{"formula": "Ba2HfTaO6", "sg": "P4/mmm", "case": "-3.6% uniaxial strain along [001]", "xc": "DFT-PBE", "lattice parameter a [angstrom]": 4.201, "c-axis lattice parameter [angstrom]": 8.046, "volumetric mass density [g/cc]": 8.538, "mean nearest-neighbour (NN) spacing [angstrom]": 2.218, "d_min(Ta–first shell) [angstrom]": 1.975, "distance from Ta to its farthest first-shell neighbor [angstrom]": 2.100}
{"formula": "AuGaO2", "sg": "P63/mmc", "xc": "MACE-MPA-0 (machine-learned potential)", "formation enthalpy [eV per atom]": -1.3}
{"formula": "Sc3V3N8", "sg": "P-6", "xc": "DFT-PBEsol", "remark": "doubtful", "effective mass of electrons [m_e]": 1.72}
{"formula": "MnB2", "sg": "P6/mmm", "xc": "DFT-PBEsol", "remark": "not the ground state", "magnetic moment per atom [Bohr magnetons per atom]": 0.6, "observed": "saturation moment per atom = 0.0833 μB (AlB2 type, bulk magnetic measurements)"}